Crystal; Symmetry; Case; Method; Remark; Result
Cu(100)–HfSe2 monolayer interface; -; -; r2SCAN+rVV10; -; change of vacuum level on adding the sheet 0.260 eV
LaCa2SbO6; Pc; -; DFT (r2SCAN); -; hole Frohlich coupling 6.59
AuKPSeS2; C2/m; gold-197 Mössbauer spectra; r2SCAN+rVV10; -; "quadrupole splitting (Au) -5.36 mm/s; field gradient Vzz (Au) -50.4 ×10²¹ V/m²; field gradient's asymmetry (Au) 0.12"
ZnS; P3m1; electrons; r2SCAN + SOC; -; "Seebeck coefficient at 900 K (doping 1e+18 per cm³) -431 μV/K; Seebeck coefficient at 900 K (doping 1e+20 per cm³) -86 μV/K"
GaCr4V; C2/m; -; r2SCAN + SOC; -; "magnetic anisotropy constant 0.081 MJ/m³; magnetic anisotropy energy 0.0081 meV per magnetic atom"
Au9AgMn2; P4/mmm; -; DFT (r2SCAN); -; field gradient's asymmetry (Mn) 0.42
Nb3AuZn; P213; -; DFT (r2SCAN); -; "quadrupole coupling size (Au) 166 MHz; highest NQR line (Au) 82.9 MHz"
PbSe(110) [Fm-3m] on top of As2Se3(010) [P21/c]; -; -; r2SCAN+rVV10 with HSE06 band edges; this method missed its lab check; conduction offset (film less substrate) -0.63 eV
Mg2Ba2P3; C2/m; -; r2SCAN + SOC; The undoped crystal's own electrons and holes change the coefficient by 10 μV/K or more up to 10¹⁸ per cm³ at 600 K and up to 10¹⁹ at 900 K, and the second set's often at heavier doping and lower temperature too. Those values, of which some even have their sign reversed, hang on the gap, and on giving electrons and holes the same relaxation time. r2SCAN usually makes a gap too narrow. HSE06 gives these bands a gap of 0.94 eV; "undoped Seebeck coefficient (second, 300 K) 7 μV/K; undoped Seebeck coefficient (second, 600 K) -4 μV/K"
Sn2Ga2Au2Pt; C2/m; gold-197 Mössbauer spectra; DFT (r2SCAN); -; "quadrupole splitting (Au) -1.13 mm/s; field gradient Vzz (Au) -9.95 ×10²¹ V/m²; field gradient's asymmetry (Au) 0.68"
ZnAuAg3; C2/m; -; DFT (r2SCAN); -; "field gradient Vzz (Au) -5.92 ×10²¹ V/m²; field gradient's asymmetry (Au) 0.87; quadrupole coupling size (Au) 78.4 MHz; highest NQR line (Au) 43.9 MHz"
Ba4RhPt; P21/c; -; DFT (r2SCAN); -; "cohesive energy 3.66 eV/atom; states at Fermi level 0.59 per eV per atom; unenhanced Sommerfeld coefficient 8.40 mJ/(mol K²); density 5.55 g/cm³"
Cu5Bi2B4O14; P-1; at a temperature of 300 K; DFT (r2SCAN); -; "lattice thermal conductivity (a) 2.2 W/(m K); lattice thermal conductivity (b) 2.3 W/(m K); lattice thermal conductivity (c) 2.3 W/(m K)"
Sr2PO3N; Pnma; conduction electrons; HSE06 + SOC; -; highest power factor over relaxation time (900 K) 16 ×10¹⁰ W/(m K² s)
Ag2CaSiSe4; I222; phosphorus substituting for silicon; hybrid DFT (HSE06); -; "transition level above valence band (+1/-1) 0.23 eV; transition level below conduction band (+1/-1) 0.57 eV"
PdV6As; Pm-3; -; DFT (r2SCAN); -; Curie Weiss temperature 47 K
ReYbO3; Pnma; -; DFT (r2SCAN); -; "Neel temperature 298 K; mean field temperature 403 K; Curie Weiss temperature -348 K; magnon bandwidth 93 meV; fastest magnon speed 34 km/s; slowest magnon speed 22 km/s"
CuPdRhMn; Pma2; -; r2SCAN + SOC; -; "orbital moments (spins along b, Mn) 0.019 μB; orbital moments (spins along b, Rh) -0.006 μB; orbital moments (spins along b, Pd) 0.001 μB; orbital moments (spins along a, Mn) 0.020 μB; orbital moments (spins along a, Rh) 0.012 μB; orbital moments (spins along a, Pd) 0.003 μB"
TiMgLa2O6; P21/c; single point on the r2SCAN geometry; G₀W₀@r2SCAN, plus r2SCAN's shift by spin-orbit coupling; -; calculated band gap 5.2 eV
Bi4Si3O12(110) [I-43d] on top of BaPdS2(010) [Cmcm]; -; -; r2SCAN+rVV10 with HSE06 band edges; this method missed its lab check; conduction offset (film less substrate) 1.07 eV
Mg2Zr2Ag; I4/mmm; -; DFT (r2SCAN); -; electrons outside the atoms per formula unit 0.13
CaH2P2O7; C2/c; at a temperature of 300 K; DFT (r2SCAN); -; "four phonon percent of heat carrying phonons scattering 8; tunnelling percent of conductivity 10"
La2Fe5B4; Fmmm; -; r2SCAN + SOC; -; "orbital moments (spins along a, La) -0.001 μB; orbital moments (spins along c, La) 0.005 μB"
NiFeY2; Amm2; -; r2SCAN + SOC; -; "magnetic anisotropy constant 0.041 MJ/m³; magnetic anisotropy energy 0.022 meV per magnetic atom"
V6Ru5Pt; Immm; -; DFT (r2SCAN); -; net magnetic moment 0.6 μB per atom
Al4CO4; Cmc21; vanadium substituting for aluminum, site 4a: 0 0.4 0.08; r2SCAN with HSE06 band edges; -; emission width at 300 K (hole capture at charge 0) 0.68 eV
Al2C3N6; R-3c; aluminum-site vacancy; hybrid DFT (HSE06); -; "transition level above valence band (-1/-3) 1.89 eV; transition level below conduction band (-1/-3) 2.28 eV"
VLiSeS; P-3m1; -; r2SCAN shifted to the HSE06 gap; -; direct absorption at 589 nm 31 per μm
Ba3Te2Se; P-3m1; -; HSE06 + SOC; -; undoped conductivity over relaxation time (900 K) 2e-05 ×10¹⁸ per Ω m s
Ir2BaGe2; Fddd; -; DFT (r2SCAN); -; "quadrupole coupling size (Ir) 197 MHz; highest NQR line (Ir) 108 MHz"
C22H8F8; P-1; S on F's site, site 2i at 0.49 0.99 0.35, in the growth that favours it most; r2SCAN+rVV10 with HSE06 band edges; further charges may be stable; formation energy with Fermi level at valence band top (charge 0) 0.70 eV
Ca2AuZn4Ga3; P-4m2; -; DFT (r2SCAN); -; "quadrupole coupling size (Au) 46.3 MHz; highest NQR line (Au) 23.1 MHz"